Sc3IrRh2Sn3 (P-62m)
functional: PBEsol
bulk modulus: 131 GPa

InGaAl4Sb2As4 (Cm)
functional: r²SCAN+D3(BJ)
remark: doubtful: it includes the strain energy of another functional's geometry
E_f: -0.40 eV per atom

Ca2Ge3O8 (No. 12)
functional: rigid-ion Morse (force field)
bulk modulus: 149 GPa

Cd5S4Se2Zn (No. 25), Hg replacing Cd (HgCd) (next to 2 S and 2 Se), 1 out of 20
functional: HSE06
substitution energy: 0.99 eV